First-principles data

Within r2SCAN on HSE06 geometries, Mg on Al's site in wurtzite AlN [P63mc] (charge 0, spin 1/2, about C3v symmetry, nucleus: Al with 4 N at 1.89 to 1.90 Å, 2.87 Å from the atom with the most spin) is found to have a ²⁷Al quadrupolar coupling constant of 1.39 MHz and a site spin magnetisation (Voronoi-cell integration) of -0.004 electrons.

The O self-interstitial in corundum (alumina) (charge -1, spin 1/2, about C2 symmetry, nucleus: Al with 6 O at 1.84 to 2.06 Å, 1.84 Å from the atom with the most spin, mean of 2 alike) was studied in DD-PBE0 on HSE06 geometries (remark: this charge is never the stable one), where its ²⁷Al quadrupolar coupling constant equals -8.19 MHz and its site spin magnetisation (Voronoi-cell integration) equals -0.005 electrons.